DFT results

With r²SCAN+rVV10, we obtain for ZnPb2O2I2 [C2/m] a static εr of 22.6.
Calculations on CsBi5Te8 (cesium bismuth telluride) [C2/m] (temperature: 300) with Boltzmann equation in PET-MAD, on a structure that the potential relaxed and DFT didn't yield a proportion of lattice thermal conductivity due to interband phonon tunnelling at 300 K (Boltzmann transport, machine-learned interatomic potential) of 37 %, a τ_4ph⁻¹/τ_tot⁻¹ for heat-carrying phonons at T = 300 K (machine-learned potential, Boltzmann equation) of 10 % and a thermal-conductivity-weighted median phonon mean free path at 300 K from the BTE with a machine-learning interatomic potential of 2.6 nm.
With r²SCAN, we obtain for SrGeF6 [R-3] a mass density of 4.65 g/cc and a cohesive energy of 4.70 eV per atom.
With HSE, we obtain for ThO(OH)Cl [P3m1] a computed VBM–CBM gap of 5.42 eV.